Calculations on Be1 S4 Zn3 (R3m, No. 160) with r2SCANh yield a volume of 18.3 Å³ per atom.

Calculations on Ba1 Gd1 K1 O6 W1 (F-43m, No. 216) with r2SCAN yield a volume of 14.8 Å³ per atom.

With r2SCAN, we obtain for Ti2Ta3Mo4 (P-3m1) a shear modulus of 56 GPa and a Young's modulus of 154 GPa.

With the Boltzmann equation for a metal (r2SCAN, scaled by Ziman's formula, with PBEsol's spin-orbit correction), we obtain for Sb1 Sc4 Te3 (I4/mmm, No. 139) a phonon-limited resistivity at 77 K by Ziman's formula in r2SCAN, with any correction for spin-orbit coupling of 7.09 μΩ cm.

With r2SCAN+U, we obtain for Mn1 O6 Pt3 (Cmmm, No. 65) a shear modulus of 77 GPa and a Young's modulus of 206 GPa.

Calculations on Li4 Sn3 (Immm, No. 71) with r2SCAN yield a density of 4.56 g/cm³, an energy above competing phases of 14 meV/atom, a cohesive energy of 2.65 eV/atom and a states at Fermi level of 0.27 per eV per atom.

Calculations on As4 Pr5 S1(100) (I4/m, No. 87) with r2SCAN yield a surface energy of 0.90 J/m².

With r2SCAN, we obtain for PrThPd6 (P4/mmm) a shear modulus of 59 GPa and a Young's modulus of 154 GPa.

Calculations on Al3 Ga1 Sb4 (P-43m, No. 215) with HSEsol yield a volume of 28.6 Å³ per atom.

With r2SCAN, we obtain for rock-salt TiN (Fm-3m) a resistivity at 300 K of a square wire 8 nm wide in r2SCAN, with any correction for spin-orbit coupling of 20.9 μΩ cm, a Drude lifetime of the electrons at 300 K in r2SCAN, with any correction for spin-orbit coupling of 4.8 fs, a phonon-limited resistivity at 77 K by Ziman's formula in r2SCAN, with any correction for spin-orbit coupling of 1.17 μΩ cm, a plasma energy in r2SCAN, with any correction for spin-orbit coupling of 7.86 eV, a rise of the phonon-limited resistivity with temperature at 300 K in r2SCAN, with any correction for spin-orbit coupling of 0.435 % per K and a ratio of the highest to the lowest resistivity by direction of 1.00.

Calculations on As1 In3 S3 (R3m, No. 160) with r2SCAN+rVV10 yield a shear modulus of 8 GPa and a Young's modulus of 22 GPa.

With r2SCAN+rVV10, we obtain for MnP-type NiGe a calculated band gap of 0.00 eV.

With time-dependent r2SCAN, we obtain for Y5BS4 (I4/m) a main peak of electron energy loss by TDDFT of 18.3 eV.

With the Bethe-Salpeter equation for an X-ray absorption spectrum (on r2SCAN's bands), we obtain for Cl1 N1 Sr2 (R-3m, No. 166) a cross-section at the first peak of the N K edge by the Bethe-Salpeter equation of 2.99 Mb.

Calculations on Al2 Pt5 Zn1 (Cmmm, No. 65) with r2SCAN yield a root-mean-square Fermi velocity of 6.08 10⁵ m/s, a plasma frequency along a of 3.58 eV, a plasma frequency along b of 2.76 eV and a plasma frequency along c of 2.78 eV.

Calculations on Al16 Rh7 Zr6 (Fm-3m, No. 225) with r2SCAN (remark: the magnetic order is undecided) yield a net moment of 0.08 μB per atom.